{"compound": "SiSO", "space_group": "I2₁2₁2₁", "method": "DFT-r2SCAN", "remark": "doubtful: the cell and its end members may not have kept one structure", "energy of mixing from SiS2 and SiO2 in the I-42d structure [meV/atom]": 97.98}